Calculated properties

Crystal; Symmetry; Case; Method; Result; observed
TaNbAsP; Pc; -0.8% biaxial strain in the (010) plane; MACE-MPA-0 (machine-learned potential); "strain energy per atom 2.915 meV per atom; average in-plane stress (tensile positive) -3.630 GPa"; -
Gd2SiMoO8; I-4; (001) biaxial strain, ε = +1.5%; CHGNet 0.3.0 (machine-learned potential); "strain energy per atom 3.559 meV per atom; average in-plane stress (tensile positive) 3.041 GPa"; -
B-niobium(V) oxide; -; uniaxial [100] strain of -0.5%; PBE; electron effective mass m* 1.20 m_e; unstrained Nb2O5 (phase not stated): electron mass = 3 m_e (density-of-states)
CaCdZn2O4; Amm2; -; vdW-DF-C09; atomic volume 14.6 Å^3/atom; -